Relaxed structures from a DFT study of Sn on Si's site at the Si core of the Frank partial of vacancy type in SiC (P63mc)

They can include metastable forms and reference structures, such as a clean host or a free molecule. Learned potentials proposed many of the starting structures, and made any amorphous part.

The defect in the dipole's cell (C360Si359Sn, charge +1, net moment 1 μB), relaxed in r2SCAN:
720
Lattice="15.9459 -19.0004 0.0069 16.0182 19.0004 0.1043 0 0 12.3107" pbc="T T T"
C 15.936 -9.072 0.032
Si 19.473 -8.436 0.049
C 21.252 -8.998 0.051
C 14.196 -6.486 0.052
C 19.48 -6.549 0.072
Si 15.983 -5.931 0.07
Si 21.235 -5.869 0.075
C 16.03 -4.06 0.107
C 21.248 -4.004 0.095
C 10.71 -3.706 0.072
Si 17.794 -3.439 0.112
Si 12.552 -3.339 0.106
C 28.155 -0.366 0.113
C 8.99 2.87 0.118
Si 21.242 3.995 0.149
C 10.689 5.606 0.116
Si 7.115 5.749 0.065
C 16.009 5.929 0.124
C 21.272 5.855 0.107
Si 12.46 6.377 0.119
Si 17.77 6.571 0.116
C 7.127 7.652 0.064
C 12.468 8.252 0.097
C 17.768 8.462 0.091
Si 10.661 8.682 0.086
Si 15.992 9.076 0.091
C 10.664 10.561 0.065
C 17.87 -1.566 0.153
C 12.69 -1.512 0.19
Si 10.987 -0.872 0.248
Si 16.133 -0.936 0.163
Si 21.335 -0.917 0.156
C 16.123 0.929 0.195
Si 14.391 1.551 0.209
Si 19.513 1.55 0.229
C 14.292 3.409 0.163
C 19.485 3.422 0.158
Si 10.738 3.754 0.154
Si 16.032 4.057 0.154
C 11.045 0.916 0.294
C 21.229 0.908 0.317
Si 9.237 1.045 0.398
Si 6.332 0.247 1.221
C 4.493 -0.357 1.348
C 25.268 0.454 1.34
C 7.999 -3.323 1.401
C 2.632 -2.904 1.443
Si 4.457 -2.311 1.417
Si 0.798 0.321 1.432
C 16.783 -16.755 1.469
C 18.617 -14.201 1.519
C 13.231 -14.036 1.5
Si 15.029 -13.487 1.512
Si 20.403 -13.517 1.546
C 15.042 -11.568 1.542
C 9.728 -11.087 1.521
Si 13.286 -10.819 1.537
C 7.945 -8.383 1.5
Si 11.515 -8.146 1.539
C 6.166 -5.675 1.475
Si 7.971 -5.232 1.459
Si 24.222 -1.105 1.534
Si 27.204 0.511 1.518
C 6.348 2.286 1.475
Si 2.66 2.88 1.469
C 20.401 -11.59 1.573
Si 18.606 -10.996 1.562
C 18.598 -9.098 1.581
C 13.267 -8.926 1.556
C 23.925 -8.749 1.6
Si 16.83 -8.457 1.578
Si 22.118 -8.307 1.595
C 16.844 -6.568 1.605
C 22.118 -6.44 1.61
C 11.521 -6.262 1.558
Si 18.61 -5.939 1.615
Si 13.342 -5.833 1.593
Si 23.867 -5.713 1.6
C 18.644 -4.066 1.644
C 13.398 -3.982 1.641
C 23.844 -3.893 1.597
Si 20.394 -3.408 1.644
Si 9.815 -3.02 1.614
Si 25.498 -2.977 1.59
C 29.129 -2.963 1.582
C 30.921 -0.314 1.552
C 27.364 2.519 1.56
Si 29.185 3.026 1.575
Si 8.034 3.314 1.63
Si 23.873 3.81 1.577
C 8.028 5.217 1.617
C 23.929 5.656 1.591
Si 25.749 6.019 1.606
Si 9.777 6.1 1.646
Si 20.413 6.51 1.644
C 9.797 7.98 1.628
Si 7.982 8.375 1.605
C 15.123 8.42 1.634
C 20.416 8.392 1.621
Si 23.992 8.727 1.609
Si 13.33 8.94 1.631
Si 18.655 9.076 1.625
C 13.321 10.837 1.607
C 18.643 10.974 1.606
Si 11.512 11.296 1.601
Si 22.202 11.413 1.601
Si 16.86 11.629 1.603
C 11.5 13.21 1.589
C 16.845 13.551 1.582
Si 13.227 14.073 1.587
Si 18.64 14.169 1.575
Si 14.984 16.743 1.56
Si 15.184 -3.419 1.652
C 15.276 -1.554 1.701
C 20.48 -1.548 1.69
Si 13.553 -0.916 1.727
Si 18.725 -0.939 1.699
Si 16.952 1.562 1.737
C 11.679 3.321 1.705
C 16.892 3.438 1.697
C 22.089 3.36 1.687
Si 13.413 3.992 1.697
Si 18.638 4.056 1.692
C 13.371 5.84 1.663
C 18.638 5.932 1.659
Si 15.127 6.536 1.658
C 9.936 -1.182 1.818
C 13.568 0.926 1.758
C 18.681 0.926 1.76
Si 11.835 1.51 1.808
Si 22.16 1.512 1.866
C 8.765 -0.103 2.064
C 7.303 -0.57 2.578
Si 24.486 1.271 2.827
Si 7.179 -2.524 2.894
Si 3.563 0.308 2.921
C 14.041 -16.694 3.005
Si 15.871 -16.098 3.013
C 15.912 -14.173 3.047
Si 12.379 -13.297 3.044
Si 8.848 -7.85 3.039
C 8.835 -5.949 3.016
Si 5.313 -4.953 3.006
C 5.348 -3.004 2.965
C 1.729 -0.327 2.958
C 3.586 2.237 2.999
Si 5.397 2.914 3.024
Si 17.71 -13.555 3.062
C 17.716 -11.638 3.093
C 12.382 -11.382 3.07
Si 15.941 -10.969 3.087
Si 21.263 -10.885 3.121
Si 10.636 -10.564 3.062
C 15.936 -9.074 3.109
C 21.252 -8.998 3.129
C 10.602 -8.673 3.072
Si 14.179 -8.365 3.102
Si 19.473 -8.436 3.127
Si 24.799 -8.042 3.14
C 14.197 -6.487 3.129
C 24.802 -6.172 3.137
Si 15.983 -5.931 3.147
Si 10.663 -5.574 3.096
Si 26.524 -5.271 3.133
C 10.71 -3.706 3.149
Si 22.991 -3.319 3.135
C 26.495 -3.34 3.127
Si 28.166 -2.345 3.105
C 23.154 -1.423 3.109
C 28.069 -0.275 3.064
Si 29.969 0.352 3.079
C 24.693 3.091 3.092
Si 26.541 3.324 3.112
C 5.382 4.87 3.078
C 26.598 5.249 3.136
Si 7.115 5.749 3.143
Si 23.071 6.333 3.14
C 7.127 7.652 3.141
C 23.075 8.208 3.146
C 10.664 10.56 3.142
C 21.305 10.847 3.142
C 15.977 10.976 3.146
Si 14.178 11.544 3.143
Si 19.539 11.583 3.14
C 14.156 13.481 3.125
C 19.531 13.505 3.118
Si 15.934 14.179 3.119
C 15.914 16.109 3.099
Si 17.733 16.746 3.085
C 19.481 -6.548 3.15
Si 21.237 -5.868 3.153
C 16.03 -4.06 3.185
C 21.253 -4.002 3.173
Si 17.794 -3.439 3.19
Si 12.551 -3.339 3.184
C 17.868 -1.567 3.232
Si 16.132 -0.936 3.242
Si 21.357 -0.915 3.229
C 8.99 2.87 3.195
C 14.292 3.409 3.241
C 19.49 3.421 3.234
Si 10.738 3.754 3.232
Si 21.247 3.99 3.223
Si 16.032 4.057 3.232
C 10.689 5.606 3.194
C 16.009 5.929 3.201
C 21.273 5.852 3.184
Si 12.46 6.376 3.197
Si 17.77 6.57 3.193
C 12.468 8.251 3.174
C 17.768 8.462 3.168
Si 10.661 8.681 3.164
Si 21.32 8.956 3.156
Si 15.993 9.075 3.168
C 12.69 -1.512 3.268
Si 10.987 -0.871 3.326
C 16.12 0.928 3.275
Si 14.39 1.551 3.288
Si 19.539 1.551 3.3
C 11.045 0.916 3.373
C 21.278 0.916 3.378
Si 9.237 1.045 3.476
Si 6.334 0.247 4.299
C 4.496 -0.357 4.426
C 25.261 0.458 4.421
C 16.783 -16.755 4.546
Si 7.971 -5.232 4.537
C 7.999 -3.323 4.478
C 2.635 -2.905 4.52
Si 4.459 -2.311 4.494
Si 0.793 0.322 4.503
Si 2.66 2.88 4.546
C 18.616 -14.201 4.597
C 13.231 -14.038 4.578
Si 15.029 -13.488 4.59
Si 20.403 -13.517 4.624
C 15.041 -11.57 4.62
C 9.729 -11.095 4.596
Si 18.606 -10.996 4.639
Si 13.285 -10.822 4.614
C 13.266 -8.928 4.633
C 7.946 -8.384 4.577
Si 11.516 -8.145 4.616
C 11.521 -6.262 4.635
C 6.166 -5.675 4.553
C 29.119 -2.945 4.643
Si 24.227 -1.106 4.615
C 30.903 -0.312 4.615
Si 27.19 0.527 4.557
C 6.348 2.286 4.553
C 27.364 2.52 4.641
Si 14.979 16.747 4.631
C 20.401 -11.59 4.651
C 18.598 -9.098 4.659
C 23.925 -8.75 4.677
Si 16.83 -8.457 4.655
Si 22.119 -8.307 4.673
C 16.845 -6.568 4.682
C 22.119 -6.44 4.688
Si 18.611 -5.938 4.692
Si 13.342 -5.832 4.67
Si 23.867 -5.714 4.677
C 18.646 -4.065 4.721
C 13.398 -3.982 4.718
C 23.845 -3.894 4.674
Si 15.184 -3.419 4.729
Si 20.397 -3.406 4.72
Si 9.815 -3.02 4.692
Si 25.498 -2.978 4.669
Si 29.185 3.025 4.653
Si 8.035 3.314 4.707
Si 23.874 3.8 4.653
C 8.028 5.218 4.695
C 23.93 5.648 4.665
C 13.371 5.84 4.741
C 18.639 5.931 4.735
Si 25.752 6.004 4.679
Si 9.778 6.1 4.724
Si 15.127 6.536 4.736
Si 20.412 6.509 4.719
C 9.797 7.98 4.706
Si 7.982 8.374 4.682
C 15.124 8.42 4.712
C 20.416 8.392 4.698
Si 23.993 8.725 4.685
Si 13.33 8.938 4.708
Si 18.655 9.075 4.702
C 13.32 10.835 4.684
C 18.644 10.974 4.683
Si 11.512 11.295 4.679
Si 22.202 11.413 4.679
Si 16.861 11.628 4.681
C 11.499 13.21 4.665
C 16.848 13.549 4.659
Si 13.224 14.077 4.657
Si 18.642 14.169 4.652
C 15.275 -1.555 4.779
C 20.489 -1.545 4.761
Si 13.553 -0.916 4.805
Si 18.731 -0.938 4.773
C 13.567 0.925 4.837
C 18.695 0.926 4.829
Si 16.959 1.561 4.81
C 11.679 3.321 4.783
C 16.894 3.437 4.774
C 22.089 3.36 4.767
Si 13.413 3.992 4.775
Si 18.64 4.055 4.768
C 9.936 -1.182 4.896
Si 11.834 1.51 4.887
Si 22.166 1.515 4.957
C 8.765 -0.103 5.142
C 7.304 -0.571 5.655
Si 24.479 1.273 5.906
C 5.348 -3.004 6.043
Si 7.179 -2.524 5.972
C 1.729 -0.327 6.029
Si 3.563 0.308 5.996
C 14.041 -16.694 6.082
Si 15.871 -16.099 6.091
C 15.912 -14.173 6.124
Si 17.709 -13.555 6.139
Si 12.379 -13.296 6.122
C 12.382 -11.381 6.148
Si 10.636 -10.564 6.136
C 10.602 -8.673 6.147
Si 8.848 -7.85 6.116
C 8.835 -5.949 6.094
Si 5.313 -4.953 6.084
C 28.066 -0.276 6.093
Si 29.968 0.351 6.145
C 3.586 2.237 6.076
Si 5.397 2.914 6.102
C 17.716 -11.638 6.17
Si 15.941 -10.969 6.165
Si 21.263 -10.885 6.198
C 15.936 -9.074 6.186
C 21.252 -8.999 6.206
Si 14.179 -8.365 6.178
Si 19.473 -8.436 6.204
Si 24.8 -8.044 6.217
C 14.197 -6.487 6.206
C 19.481 -6.548 6.228
C 24.803 -6.175 6.214
Si 15.984 -5.931 6.224
Si 21.236 -5.868 6.23
Si 10.663 -5.574 6.174
Si 26.524 -5.272 6.211
C 10.71 -3.706 6.227
Si 22.991 -3.32 6.212
C 26.495 -3.341 6.204
Si 28.166 -2.347 6.172
C 23.153 -1.424 6.186
C 24.694 3.093 6.171
Si 26.541 3.324 6.191
C 5.382 4.87 6.155
C 26.598 5.25 6.214
Si 7.115 5.749 6.22
Si 23.07 6.335 6.213
C 7.127 7.652 6.219
C 23.074 8.209 6.221
C 17.769 8.461 6.246
Si 10.661 8.681 6.242
Si 21.32 8.956 6.232
Si 15.993 9.075 6.246
C 10.664 10.56 6.22
C 21.304 10.847 6.22
C 15.978 10.976 6.224
Si 14.178 11.544 6.217
Si 19.539 11.583 6.218
C 14.156 13.479 6.195
C 19.531 13.505 6.196
Si 15.934 14.179 6.192
C 15.914 16.109 6.169
Si 17.733 16.746 6.159
C 16.03 -4.06 6.262
C 21.252 -4.002 6.25
Si 17.795 -3.439 6.266
Si 12.551 -3.339 6.261
C 17.87 -1.566 6.306
C 12.689 -1.512 6.346
Si 16.133 -0.936 6.318
Si 21.357 -0.915 6.306
C 8.99 2.87 6.273
C 14.293 3.409 6.319
C 19.489 3.422 6.311
Si 10.738 3.754 6.309
Si 21.243 3.995 6.299
Si 16.034 4.056 6.309
C 10.689 5.606 6.271
C 16.01 5.928 6.279
C 21.272 5.855 6.259
Si 12.46 6.376 6.275
Si 17.771 6.57 6.271
C 12.469 8.251 6.252
Si 10.986 -0.871 6.404
C 16.126 0.929 6.351
Si 14.393 1.551 6.365
Si 19.538 1.551 6.377
C 11.044 0.916 6.45
C 21.273 0.916 6.457
Si 9.237 1.045 6.554
Si 6.332 0.247 7.377
C 4.493 -0.357 7.504
C 25.26 0.453 7.501
C 16.783 -16.755 7.623
C 6.166 -5.675 7.63
Si 7.971 -5.232 7.614
C 7.999 -3.323 7.556
C 2.632 -2.904 7.598
Si 4.457 -2.311 7.572
Si 0.798 0.32 7.574
Si 27.201 0.508 7.599
C 6.348 2.286 7.63
Si 2.659 2.88 7.624
C 18.617 -14.201 7.674
C 13.23 -14.037 7.657
Si 15.029 -13.488 7.668
Si 20.403 -13.517 7.701
C 15.041 -11.569 7.698
C 20.401 -11.59 7.728
C 9.728 -11.086 7.67
Si 18.606 -10.997 7.716
Si 13.286 -10.819 7.691
C 18.598 -9.098 7.736
C 13.267 -8.927 7.709
Si 16.83 -8.457 7.732
C 7.945 -8.383 7.655
Si 11.515 -8.146 7.693
C 11.521 -6.262 7.712
Si 13.342 -5.833 7.748
C 23.846 -3.899 7.749
Si 25.497 -2.98 7.746
C 29.13 -2.967 7.703
Si 24.221 -1.111 7.695
C 30.92 -0.315 7.677
C 27.364 2.516 7.722
Si 29.184 3.024 7.731
Si 23.869 3.814 7.725
C 23.928 5.658 7.739
C 11.5 13.21 7.743
C 16.845 13.551 7.737
Si 13.228 14.071 7.727
Si 18.64 14.169 7.73
Si 14.984 16.742 7.702
C 23.925 -8.749 7.755
Si 22.118 -8.308 7.75
C 16.844 -6.568 7.76
C 22.118 -6.441 7.765
Si 18.611 -5.939 7.77
Si 23.868 -5.717 7.753
C 18.645 -4.066 7.798
C 13.398 -3.982 7.796
Si 15.184 -3.419 7.806
Si 20.395 -3.407 7.797
Si 9.815 -3.02 7.769
C 20.483 -1.545 7.837
Si 18.728 -0.938 7.849
Si 8.034 3.314 7.785
C 22.084 3.37 7.842
Si 18.641 4.055 7.846
C 8.028 5.217 7.773
C 13.372 5.84 7.818
C 18.64 5.931 7.813
Si 25.749 6.02 7.751
Si 9.777 6.1 7.802
Si 15.127 6.536 7.814
Si 20.413 6.51 7.797
C 9.797 7.98 7.783
Si 7.982 8.374 7.76
C 15.124 8.42 7.79
C 20.417 8.392 7.776
Si 23.992 8.728 7.761
Si 13.331 8.94 7.786
Si 18.655 9.076 7.78
C 13.321 10.837 7.762
C 18.643 10.974 7.761
Si 11.512 11.295 7.756
Si 22.202 11.413 7.756
Si 16.86 11.629 7.758
C 15.276 -1.555 7.855
Si 13.553 -0.916 7.882
C 13.568 0.925 7.912
C 18.698 0.927 7.909
Si 16.961 1.562 7.889
C 11.679 3.321 7.861
C 16.894 3.437 7.852
Si 13.413 3.992 7.852
C 9.935 -1.182 7.974
Si 11.835 1.51 7.964
Si 22.157 1.524 8.028
C 8.764 -0.103 8.219
C 7.303 -0.571 8.733
Si 24.428 1.301 8.937
Si 7.179 -2.524 9.05
C 28.154 -0.371 9.046
C 5.347 -3.004 9.121
C 1.722 -0.327 9.109
Si 3.56 0.308 9.075
C 14.034 -16.699 9.161
Si 15.869 -16.1 9.169
C 15.912 -14.173 9.202
Si 17.71 -13.556 9.216
Si 12.381 -13.285 9.199
C 17.717 -11.638 9.248
C 12.384 -11.374 9.226
Si 15.943 -10.966 9.241
Si 10.636 -10.563 9.214
C 10.601 -8.672 9.226
Si 8.848 -7.85 9.194
C 8.835 -5.949 9.171
Si 5.313 -4.953 9.161
Si 28.187 -2.366 9.224
Si 29.985 0.334 9.203
C 3.585 2.237 9.154
Si 5.397 2.913 9.179
C 24.69 3.11 9.238
C 5.382 4.87 9.233
C 15.91 16.111 9.249
Si 17.73 16.746 9.238
Si 21.263 -10.885 9.276
C 15.936 -9.072 9.263
C 21.252 -8.998 9.285
Si 14.179 -8.364 9.256
Si 19.472 -8.437 9.282
Si 24.799 -8.042 9.296
C 19.48 -6.55 9.305
C 14.197 -6.486 9.284
C 24.802 -6.171 9.294
Si 15.983 -5.931 9.302
Si 21.234 -5.871 9.307
Si 10.663 -5.575 9.251
Si 26.524 -5.27 9.289
C 16.03 -4.06 9.339
C 21.248 -4.008 9.327
C 10.71 -3.706 9.305
Si 17.794 -3.439 9.344
Si 12.552 -3.339 9.339
Si 22.985 -3.332 9.284
C 26.499 -3.337 9.28
C 23.129 -1.45 9.25
Si 26.532 3.372 9.255
C 26.594 5.28 9.281
C 10.689 5.606 9.349
Si 7.115 5.749 9.298
C 21.273 5.856 9.339
Si 23.071 6.336 9.293
Si 17.77 6.571 9.348
C 7.127 7.652 9.297
C 23.075 8.21 9.3
C 12.469 8.252 9.33
C 17.769 8.462 9.324
Si 10.661 8.682 9.319
Si 21.32 8.957 9.31
Si 15.993 9.076 9.324
C 10.664 10.561 9.298
C 21.304 10.848 9.298
C 15.976 10.978 9.301
Si 14.177 11.547 9.297
Si 19.538 11.584 9.296
C 14.152 13.486 9.276
C 19.53 13.505 9.274
Si 15.932 14.181 9.272
C 17.869 -1.566 9.383
C 12.69 -1.512 9.423
Si 16.133 -0.936 9.395
Si 21.349 -0.918 9.382
C 16.123 0.929 9.426
Si 14.391 1.551 9.441
C 8.99 2.87 9.351
C 14.293 3.409 9.396
C 19.49 3.422 9.391
Si 10.738 3.754 9.387
Si 21.243 3.996 9.378
Si 16.033 4.057 9.387
C 16.01 5.929 9.357
Si 12.46 6.377 9.352
Si 10.987 -0.872 9.481
C 11.045 0.916 9.528
C 21.288 0.917 9.546
Si 19.543 1.551 9.46
Si 9.237 1.045 9.631
Si 6.331 0.247 10.454
C 7.999 -3.323 10.634
Si 4.456 -2.311 10.65
C 4.492 -0.357 10.582
C 25.002 0.499 10.558
C 16.781 -16.755 10.701
C 13.245 -14.012 10.734
Si 15.037 -13.476 10.746
C 7.945 -8.383 10.733
C 6.166 -5.675 10.708
Si 7.971 -5.232 10.692
C 2.631 -2.903 10.676
Si 0.789 0.321 10.658
Sn 27.144 0.506 10.717
C 6.347 2.286 10.708
Si 2.659 2.88 10.701
C 18.616 -14.201 10.752
Si 20.402 -13.517 10.779
C 15.047 -11.561 10.775
C 20.401 -11.59 10.806
C 9.728 -11.087 10.751
Si 18.606 -10.997 10.794
Si 13.288 -10.816 10.769
C 18.598 -9.098 10.814
C 13.267 -8.925 10.788
C 23.925 -8.749 10.833
Si 16.83 -8.457 10.81
Si 22.119 -8.306 10.829
Si 11.515 -8.145 10.772
C 16.844 -6.568 10.838
C 22.119 -6.438 10.843
C 11.521 -6.262 10.79
Si 18.61 -5.939 10.847
Si 13.342 -5.833 10.826
Si 23.868 -5.71 10.834
C 23.846 -3.887 10.831
Si 9.815 -3.02 10.847
Si 25.503 -2.963 10.825
C 29.117 -2.943 10.798
Si 24.157 -1.124 10.768
C 30.897 -0.315 10.77
C 27.361 2.697 10.801
Si 29.193 3.06 10.809
Si 23.873 3.807 10.809
C 23.928 5.654 10.82
Si 25.749 6.018 10.835
Si 7.982 8.375 10.838
Si 23.992 8.727 10.841
C 13.32 10.838 10.84
C 18.643 10.975 10.839
Si 11.512 11.297 10.834
Si 22.202 11.414 10.834
Si 16.859 11.629 10.836
C 11.499 13.211 10.821
C 16.844 13.552 10.815
Si 13.222 14.08 10.812
Si 18.64 14.17 10.808
Si 14.977 16.746 10.786
C 18.644 -4.066 10.876
C 13.398 -3.982 10.873
Si 15.184 -3.419 10.884
Si 20.394 -3.409 10.875
C 15.276 -1.554 10.933
C 20.481 -1.547 10.915
Si 18.726 -0.939 10.927
Si 8.034 3.314 10.863
C 11.679 3.321 10.938
C 16.892 3.438 10.929
C 22.083 3.367 10.925
Si 13.413 3.992 10.93
Si 18.639 4.056 10.925
C 8.028 5.218 10.85
C 13.371 5.84 10.896
C 18.639 5.931 10.891
Si 9.777 6.1 10.879
Si 15.127 6.536 10.891
Si 20.413 6.511 10.876
C 9.797 7.98 10.861
C 15.124 8.421 10.867
C 20.417 8.393 10.854
Si 13.33 8.94 10.864
Si 18.655 9.076 10.858
Si 13.554 -0.916 10.96
C 13.568 0.926 10.99
C 18.688 0.926 10.983
Si 11.835 1.51 11.041
Si 16.955 1.562 10.964
C 9.936 -1.182 11.051
Si 22.128 1.528 11.155
C 8.764 -0.103 11.297
C 7.303 -0.57 11.811
Si 7.179 -2.524 12.127
Si 24.392 1.303 12.114
C 14.036 -16.697 12.237
Si 15.869 -16.099 12.246
C 8.835 -5.949 12.249
Si 5.313 -4.953 12.239
C 5.347 -3.004 12.198
C 1.722 -0.327 12.188
Si 3.56 0.308 12.152
C 3.585 2.237 12.232
C 15.913 -14.172 12.28
Si 17.71 -13.555 12.295
Si 12.382 -13.284 12.279
C 17.717 -11.637 12.326
C 12.385 -11.373 12.304
Si 15.943 -10.966 12.321
Si 10.636 -10.563 12.294
C 10.601 -8.672 12.304
Si 14.179 -8.364 12.335
Si 8.848 -7.85 12.272
Si 10.663 -5.574 12.329
C 23.127 -1.427 12.35
Si 29.989 0.336 12.331
Si 5.397 2.913 12.257
C 24.697 3.113 12.33
C 5.382 4.87 12.311
C 15.91 16.111 12.329
Si 17.73 16.747 12.317
Si 21.263 -10.885 12.354
Si 24.799 -8.041 12.373
C 24.802 -6.171 12.371
Si 26.524 -5.269 12.367
Si 22.984 -3.322 12.372
C 26.5 -3.338 12.362
Si 28.187 -2.365 12.361
Si 26.534 3.372 12.358
C 26.596 5.28 12.381
Si 23.071 6.334 12.373
C 23.075 8.209 12.378
Si 21.32 8.956 12.389
C 21.304 10.847 12.376
C 15.976 10.978 12.379
Si 14.177 11.548 12.375
Si 19.539 11.584 12.373
C 14.152 13.487 12.355
C 19.53 13.505 12.351
Si 15.932 14.182 12.35
